Calculated properties

r2SCAN+rVV10 gives a neutral tin monovacancy (V_Sn) in PbSnS3 (Pnma, orthorhombic) (at the Sn-rich extreme) an E_form of 3.38 eV.
r2SCAN meta-GGA predicts that a neutral O vacancy in Sc6WO12 (R-3) (site 18f at 0.02 0.18 0.88, O-rich) has an E_form of 6.01 eV.
r2SCAN meta-GGA gives a neutral magnesium monovacancy (V_Mg) in Mg2Rh5AlB2 (P4/mbm, tetragonal) (at the Mg-rich extreme) an E_form of 3.06 eV.
r2SCAN meta-GGA predicts that a neutral Ba vacancy in Ba2MgB6O12 (R-3) (Ba-rich) has an E_form of 11.65 eV.
r2SCAN meta-GGA gives a neutral gold monovacancy (V_Au) in Sc2Au2Sn (P4/mbm, tetragonal) (at the Au-rich extreme) (remark: Another defect let the crystal relax to a form that is 11 meV per atom lower, so the crystal is unstable at 0 K, and these numbers are for the undistorted form) an E_form of 1.40 eV.
r2SCAN meta-GGA predicts that a neutral O vacancy in delafossite AgInO2 (R-3m) (O-rich) has an E_form of 3.48 eV.
r2SCAN meta-GGA predicts that a neutral barium monovacancy (V_Ba) in K2NiF4-type Ba2SnO4 (at the Ba-rich extreme) has an E_form of 9.08 eV.
r2SCAN+U predicts that a neutral strontium monovacancy (V_Sr) in SrMnIrO6 (P312, trigonal) (at the Sr-rich extreme) has an E_form of 10.03 eV.
r2SCAN meta-GGA gives a neutral cobalt monovacancy (V_Co) in Co3B (Pnma, orthorhombic) (Wyckoff position 4c at (0.02, 0.25, 0.13), Co-rich limit) an E_form of 1.49 eV.
r2SCAN meta-GGA gives a neutral cobalt monovacancy (V_Co) in ZrCo2Si2 (I4/mmm, tetragonal) (at the Co-rich extreme) an E_form of 1.41 eV.
r2SCAN meta-GGA predicts that a neutral Nb vacancy in HfNb2Si2 (P4/mbm) (Nb-rich) has an E_form of 3.42 eV.
r2SCAN meta-GGA gives a neutral Ca vacancy in Ca2AuZn4Si3 (P-4m2) (Ca-rich) an E_form of 3.09 eV.
r2SCAN+U predicts that a neutral yttrium monovacancy (V_Y) in orthorhombic YNiO3 perovskite (at the Y-rich extreme) has an E_form of 13.15 eV.
r2SCAN meta-GGA predicts that a neutral gallium monovacancy (V_Ga) in Sr3GaN3 (P6_3/m, hexagonal) (at the Ga-rich extreme) has an E_form of 3.61 eV.
r2SCAN meta-GGA gives a neutral oxygen monovacancy (V_O) in monoclinic BaIrO3 (C2/m, monoclinic) (Wyckoff 8j, x = 0.11, y = 0.26, z = 0.58, oxygen-rich growth) an E_form of 2.79 eV.
r2SCAN meta-GGA gives a neutral Rh vacancy in Rh7B3 (P63mc) (site 6c at 0.46 0.54 0.51, Rh-rich) an E_form of 1.10 eV.
r2SCAN meta-GGA gives a neutral vanadium monovacancy (v_V) in tetragonal LaVO4 (I4_1/amd, tetragonal) (at the V-rich extreme) an E_form of 13.47 eV.
r2SCAN meta-GGA predicts that a neutral zinc monovacancy (V_Zn) in cubic spinel ZnIn2O4 (at the Zn-rich extreme) has an E_form of 7.40 eV.
r2SCAN meta-GGA predicts that a neutral vanadium monovacancy (v_V) in SnV4O12 (C2, monoclinic) (Wyckoff position 4c at (0.21, 0.51, 0.5), V-rich limit) has an E_form of 11.08 eV.
r2SCAN meta-GGA gives a neutral iridium monovacancy (V_Ir) in Ca2Ir2B (Immm, orthorhombic) (at the Ir-rich extreme) an E_form of 1.59 eV.
r2SCAN meta-GGA predicts that a neutral germanium monovacancy (V_Ge) in hexagonal Fe3Ge (at the Ge-rich extreme) has an E_form of 2.06 eV.
r2SCAN meta-GGA gives a neutral oxygen monovacancy (V_O) in powellite (CaMoO4) (at the O-rich extreme) an E_form of 5.38 eV.
r2SCAN meta-GGA gives a neutral silicon monovacancy (V_Si) in hexagonal ScRuSi (2d site at (1/3, 2/3, 0.5), Si-rich limit) an E_form of 3.07 eV.
r2SCAN meta-GGA gives a neutral selenium monovacancy (V_Se) in CuGa2O(SeO3)3 (Pmna, orthorhombic) (Wyck. 4h, x/a = 0, y/b = 0.05, z/c = 0.62, Se-rich chemical potentials) an E_form of 4.33 eV.
r2SCAN meta-GGA predicts that a neutral oxygen monovacancy (V_O) in BaBi2Mo4O16 (C2/c, monoclinic) (Wyckoff site 8f, x = 0.12, y = 0.42, z = 0.33, O-rich chemical potential) has an E_form of 4.20 eV.
r2SCAN meta-GGA predicts that a neutral selenium monovacancy (V_Se) in CdZn3Se4 (P-43m, cubic) (at the Se-rich extreme) has an E_form of 3.39 eV.
r2SCAN meta-GGA predicts that a neutral sulfur monovacancy (V_S) in delta-Y2S3 (P2_1/m, monoclinic) (2e site (0.55, 0.25, 0.58), under S-rich conditions) has an E_form of 4.18 eV.
r2SCAN meta-GGA predicts that a neutral iron monovacancy (V_Fe) in Sr2CuFeO3S (P4/nmm, tetragonal) (at the Fe-rich extreme) has an E_form of 3.43 eV.
r2SCAN meta-GGA gives a neutral germanium monovacancy (v_Ge) in V3GeC (Cmcm, orthorhombic) (at the Ge-rich extreme) an E_form of 2.69 eV.
r2SCAN meta-GGA predicts that a neutral oxygen monovacancy (V_O) in alpha-ZnP2O6 (C2/c, monoclinic) (Wyckoff site 8f, x = 0.15, y = 0.26, z = 0.19, O-rich chemical potential) has an E_form of 4.28 eV.
r2SCAN+U gives a neutral chromium monovacancy (V_Cr) in tetragonal SrCrO3 (P4/mmm, tetragonal) (at the Cr-rich extreme) (remark: Another defect let the crystal relax to a form that is 9 meV per atom lower, so the crystal may be unstable, though in a metal so small a gain may come from the sampling of k-points) an E_form of 6.70 eV.
r2SCAN meta-GGA predicts that a neutral zinc monovacancy (V_Zn) in CuZn2AlSe4 (I-42m, tetragonal) (at the Zn-rich extreme) has an E_form of 2.39 eV.